| Formula | Theory | Remark | Reaction energy E_rxn, non-interacting separate adsorbates [eV] |
|---|---|---|---|
| bond scission of adsorbed C2H4 that gives CH2CH* and H* on molybdenum (321) | r2SCAN+rVV10//rev-vdW-DF2 | not checked against measurements | -0.56 |
| bond scission of adsorbed RuOF4 that gives RuOF3* and F* on ruthenium (0001) | rev-vdW-DF2 | this method puts whole depositions too far uphill | -0.41 |